Compound; Case; Functional; Remark; Barrier height from the adsorbed reactant to the transition state [eV]
the reaction CH2CH* → CH2* + CH* on Ru(10-15); -; RPBE//rev-vdW-DF2; -; 0.90
the reaction CH3CHC(C)O* → CH2CHC(C)O* + H* on Mo(321); -; rev-vdW-DF2; this method missed its lab check; 0.38
reaction Ir(EtCp)(CO)* → Ir(CO)* + (EtCp)* on Ir(111); -; rev-vdW-DF2; this method missed its lab check; 0.67
HCl* → Cl* + H* on CO-precovered Rh(111) (7.9 CO/nm²); periodic surface cell of 1.01 square nanometres; RPBE//rev-vdW-DF2; the reactant is unbound in this method, so this means little; 0.21